Calculated properties

Within r²SCAN, Ca$_3$Pt$_2$In$_3$ (space group P$\bar{6}$2m) is found to have an a-axis length of 7.411 Å, a cell length c of 4.121 Å, a theoretical density of 7.241 g cm⁻³, a mean distance to the closest neighbouring atom of 2.912 Å and a minimum atomic pair distance r$_{min}$ of 2.830 Å. Within LAK, the (010) surface of Ge2SeTe (space group Cm) (4.0 Å film) is found to have an electron affinity (EA) of 3.97 eV. A (101) slab of Nb$_5$S$_4$ (space group I4/m) (12.5 Å thick layer) was studied in PBEsol, where its surface formation energy equals 1.68 J/m². Within r²SCAN+D3(BJ)-ATM, Cl$_\text{i}^{×}$ in VH$_4$O$_2$Cl$_2$ (space group C2/m) (vs. pure elements, 45 atoms/cell) (remark: not the ground state) is found to have a formation energy E$_f$ of -0.62 eV.